| crystal | space group | system | method | density of states N(E) averaged over approximately E_F ± 0.4 eV [states/eV per atom] | highest spin magnetic moment among all atomic sites [μ_B] | observed |
|---|---|---|---|---|---|---|
| CoPt | P63/mmc, hexagonal | magnetic moments reversed on every other (0001) plane | TPSS | 1.419 | 1.787 | CoPt (CuAuI type, P4/mmm): ordered moment 1.6 μB (for Co, atomically ordered) |